First-principles data

SnSi2CGe2 (P3m1) (-1% isotropic strain within the (0001) plane) was studied in LDA, where its volume equals 18 Å³/atom.
Measurements on InP (F-43m) find a band gap of 1.35 eV (cubic (-43m)). Within B3LYP, InP is found to have a calculated smallest direct gap of 1.470 eV.
Hf2Sn2S7Se (Cm) (+1% biaxial strain in the (001) plane) was studied in SevenNet-0 (machine-learned potential), where its energy relative to the unstrained cell equals 1.076 meV/atom and its mean in-plane stress, positive in tension equals 0.711 GPa.
rock-salt SrTe (Fm-3m) (+0.8% biaxial strain in the (001) plane) was studied in PBE, where its volume equals 38 Å³/atom.
wurtzite ZnSe (P63mc) (+1% strain along the [0001] axis, no transverse cell relaxation) was studied in PET-OMAD-S (machine-learned potential), where its energy relative to the unstrained cell equals 0.843 meV/atom and its uniaxial stress, positive in tension equals 1.182 GPa.
Within HSE06@PBE, BeZn2S2Te (Imm2) is found to have a calculated band gap of 2.1 eV.
Within GFN1-xTB (tight binding), In3GaN4 (Pm) (+1.5% shear strain between [001] and [010]) is found to have an energy relative to the unstrained cell of 0.407 meV/atom and a shear stress of 0.536 GPa.
ZnGeN2 (R3m) was studied in PBEsol, where its shear modulus (Hill average) equals 79.30 GPa, its Young's modulus (Hill average) equals 204.6 GPa, its elastic constant C11 equals 288.4 GPa, its elastic constant C12 equals 116.4 GPa, its elastic constant C13 equals 83.69 GPa and its elastic constant C33 equals 318.0 GPa.
SnGe (P63/mmc) was studied in WC, where its energy of formation equals 0.2 eV/atom.
GaAs (-2% isotropic strain within the (001) plane) was studied in SevenNet-0 (machine-learned potential), where its energy relative to the unstrained cell equals 5.035 meV/atom and its mean in-plane stress, positive in tension equals -1.711 GPa.
TiVO4 (Cmmm) was studied in RPBE, where its density of states within about 0.2 eV of the Fermi level equals 0.525 states/eV per atom, its spin polarisation near the Fermi level equals 100 % and its largest spin moment on one atom equals 0.979 μB.
Within EAM (force field), MoAg (Pm-3m) (remark: without LO-TO splitting) is found to have a top optical phonon of 194 cm-1.